Calculated properties

crystal; space group; theory; volume [Å³ per atom]
Cd2MgSe3; P3m1, no. 156; r2SCAN+D3(BJ); 27.5
AuLi2Cl3; Cmcm, no. 63; revPBE+D3; 18.7